First-principles data

Compound	System	Functional	Remark	Result
a-Si₃N₄ with 4.3 NH₂/nm² and 4.3 NH/nm²	reaction N-H* + Ir(acac)3 → N-Ir(acac)2* + Hacac (Ir(acac)3 = tris(acetylacetonato)iridium), in-plane cell area 2.33 nm², pressure of the gas 10 Pa	transition-state theory on optB88-vdW//r²SCAN+rVV10	r2SCAN+rVV10 missed its lab check on sticking probabilities; its edge-sharing tetrahedra may be unusually reactive; one patch of a glass that a learned potential made; the slab has a lower form	Arrhenius activation energy E_a with the adsorbed state as initial state, T = 250 °C 1.67 eV; log10 of the rate constant from the adsorbed state in s⁻¹ at 250 °C -4.0; lg(k_rev/s⁻¹), T = 250 °C 4.8; log10 γ (γ = reaction probability per collision) at 250 °C -12.5
bare TiN(100)	reaction Ru(EtCp)(NC4H4) → C11H12NRu* + H* (by C-H scission, on the surface's metal atoms; Ru(EtCp)(NC4H4) = (ethylcyclopentadienyl)(pyrrolyl)ruthenium) at a full inhibitor layer of bis(dimethylamino)dimethylsilane (bound by SiMe2(NMe2)2 → SiC4H12N* + C2H6N*; 1.1 per nm²), 1.78 nm² cell, gas at 10 Pa	transition-state theory on r²SCAN+rVV10	not checked against measurements; an unconfirmed saddle; with estimated vibrations	lg(k_rev/s⁻¹), T = 250 °C 7.6; log10 γ (γ = reaction probability per collision) at 250 °C -14.3
Cu (111), bare	reaction Ru(dmpd)2 → Ru(dmpd)* + dmpd* (Ru(dmpd)2 = bis(2,4-dimethylpentadienyl)ruthenium) at a full inhibitor layer of butanethiol (bound by BuSH → C4H9S* + ½ H2; 6.1 per nm²), less one molecule per cell,, in-plane cell area 1.48 nm², pressure of the gas 10 Pa	transition-state theory on r²SCAN+rVV10	not checked against measurements; a surface atom is drawn up, over an unknown barrier; from a constrained structure, not a true saddle; its electronic state is in doubt; with estimated vibrations	log10 of the forward prefactor in s⁻¹ at 250 °C, with the adsorbed state as the initial state 14.4; log10 of the rate constant from the adsorbed state in s⁻¹ at 250 °C -36.3
amorphous HfO₂ film surface with an areal OH density of 6.7/nm²	MoO2Cl2 adsorbed on a full inhibitor layer of 3-hexyne (bound by hexyne + H* → C6H11*; 2.5 per nm²), less one molecule per cell,, in-plane cell area 1.19 nm², pressure of the gas 10 Pa	transition-state theory on r²SCAN+rVV10	not checked against measurements; one patch of a glass that a learned potential made; with estimated vibrations	log10 of the equilibrium site occupancy (fraction of sites) by the intact molecule at 400 °C, neglecting reactions -7.0
Ru (0001), bare	reaction Ru(acac)2(CO)2 → Ru(acac)2(CO)* + CO* (Ru(acac)2(CO)2 = bis(acetylacetonato)dicarbonylruthenium) at a full inhibitor layer of acetylacetone (enol) (bound by Hacac → C5H7O2* + ½ H2; 2.5 per nm²), in-plane cell area 1.57 nm²	rev-vdW-DF2//r²SCAN+rVV10	not checked against measurements; other bonds change too	E(adsorbed products) − E(separated reactants) 0.63 eV
W (110), bare	reaction [C6H6N]* + Si(OH)(OtBu)3 → OH* + [C6H6N]Si(OtBu)3* (Si(OH)(OtBu)3 = tris(tert-butoxy)(hydroxy)silane) at a full inhibitor layer of aniline (bound by aniline → C6H6N* + ½ H2; 2.7 per nm²), in-plane cell area 1.48 nm², pressure of the gas 10 Pa	transition-state theory on rev-vdW-DF2//r²SCAN+rVV10	not checked against measurements; an unconfirmed saddle; the product can fall back, so it assumes a further step that takes 1 s; with estimated vibrations	base-10 logarithm of the per-site net rate in s⁻¹ at 150 °C, assuming no competing reactions -12.0; base-10 logarithm of the per-site net rate in s⁻¹ at 250 °C, assuming no competing reactions -11.9; base-10 logarithm of the per-site net rate in s⁻¹ at 350 °C, assuming no competing reactions -12.7
methylated amorphous SiO2 (a model of SiOCH), with 2.8 Si-CH3 and 1.4 OH per nm², carrying the product of Mo(CO)6 → Mo(CO)5* + CO	reaction Mo(CO)5* + H2 → Mo(CO)4(H2)* + CO, in-plane cell area 1.45 nm², pressure of the gas 10 Pa	transition-state theory on rev-vdW-DF2//r²SCAN+rVV10	not checked against measurements; one patch of a glass that a learned potential made; the ligand could probably leave far faster unaided; the slab may have a lower form	base-10 logarithm of the per-site net rate in s⁻¹ at 150 °C, assuming no competing reactions -9.3; base-10 logarithm of the per-site net rate in s⁻¹ at 250 °C, assuming no competing reactions -6.2; base-10 logarithm of the per-site net rate in s⁻¹ at 350 °C, assuming no competing reactions -4.2; base-10 logarithm of the per-site net rate in s⁻¹ at 450 °C, assuming no competing reactions -2.7
Cl-passivated Si(100)-2×1 with each dimer atom bonded to one Cl	tricarbonyl(trimethylenemethane)ruthenium adsorbed, in-plane cell area 1.18 nm²	r²SCAN+rVV10	not checked against measurements	E_ads of the molecule (negative = bound) -0.38 eV
Mo (110), bare	reaction C4H7O* + H2 → C4H8O + H* at a full inhibitor layer of butanoic acid (bound by nPrCOOH → C4H7O* + O* + ½ H2; 3.9 per nm²), in-plane cell area 1.54 nm²	r²SCAN+rVV10	this method missed its lab check on layers' densities and losses	E(adsorbed products) − E(separated reactants) -0.39 eV; ΔE, separated reactants → separated products 1.41 eV; ΔE_r for non-interacting reactants going to non-interacting products, with the surface annealed 1.19 eV; by-product desorption energy 1.80 eV
Rh (111), bare	tetrakis(dimethylamido)hafnium adsorbed on a full inhibitor layer of aniline (bound by aniline → C6H6N* + ½ H2; 3.0 per nm²), less one molecule per cell,, in-plane cell area 0.99 nm²	rev-vdW-DF2//r²SCAN+rVV10	not checked against measurements; its electronic state is in doubt; r2SCAN+rVV10's magnetism here may be an artefact	E_ads of the molecule (negative = bound) -1.13 eV
amorphous Ta2O5 with 4.7 OH per nm², carrying the product of O-H* + Mo(NMe2)4 → O-Mo(NMe2)3* + HNMe2 (with further changes of bonds)	reaction Mo(NMe2)2(NMe2·H)* + H2 → MoH(NMe2)(NMe2·H)* + HNMe2, in-plane cell area 1.27 nm², pressure of the gas 10 Pa	transition-state theory on r²SCAN+rVV10	not checked against measurements; one patch of a glass that a learned potential made; the precursor's own reaction is doubtful; the slab has a lower form	log10(k_des/s⁻¹) of the gaseous product at 250 °C 11.1; log10 γ (γ = reaction probability per collision) at 250 °C -11.2
Co (0001), bare	Co(CO)3(NO) adsorbed, in-plane cell area 0.84 nm²	transition-state theory on rev-vdW-DF2//r²SCAN+rVV10	this method missed its lab check on desorption	Arrhenius E_a for molecular desorption at 250 °C 2.55 eV; log10 of the first-order rate constant for molecular desorption in s⁻¹ at 150 °C -11.8; log10 of the first-order rate constant for molecular desorption in s⁻¹ at 250 °C -5.9; log10 of the first-order rate constant for molecular desorption in s⁻¹ at 350 °C -2.0; log10 of the first-order rate constant for molecular desorption in s⁻¹ at 450 °C 0.8
Pt (111), bare	reaction Hf(NMe2)4 → C8H23HfN4* + H* (by C-H scission; Hf(NMe2)4 = tetrakis(dimethylamido)hafnium) at a full inhibitor layer of butanal (bound by butanal → C4H7O* + ½ H2; 5.4 per nm²), in-plane cell area 1.67 nm², pressure of the gas 10 Pa	transition-state theory on optB88-vdW//r²SCAN+rVV10	not checked against measurements; a product has no bond to the surface, and might desorb; an unconfirmed saddle; the inhibitors move aside, over an unknown barrier; the reference layer relaxed to a lower form; with estimated vibrations	lg(k_rev/s⁻¹), T = 250 °C 7.3